First-principles data

Within r²SCAN on HSE06 geometries, substitutional manganese in carbon (Fd-3m) (charge +1, spin 1, about C3v symmetry, nucleus: C with 3 C at 1.51 Å and 1 Mn at 1.77 Å, 1.77 Å from the atom with the most spin, mean of 4 alike) (remark: in a test radical the isotropic part was over 25% off the all-electron value) is found to have an A_iso(¹³C) of -18.2 MHz and an anisotropic ¹³C HFC A_aniso (A∥ = A_iso + 2A_aniso) of -1.04 MHz.
A C vacancy complexed with vanadium replacing Si in 4H-SiC (4H polytype, charge -2, spin 1/2, on the hexagonal site of C and the quasi-cubic site of Si, about Cs symmetry, nucleus: C with 4 Si at 1.88 to 1.91 Å, 2.85 Å from the atom with the most spin) was studied in hybrid DFT (HSE06), where its A_iso(¹³C) equals -13.0 MHz, its anisotropic ¹³C HFC A_aniso (A∥ = A_iso + 2A_aniso) equals -0.80 MHz, its N↑ − N↓ in the atom's Voronoi cell equals -0.013 electrons, its s-projected spin magnetization within the atom's PAW sphere equals -0.002 electrons and its p-orbital spin population in the atom's PAW sphere equals -0.006 electrons.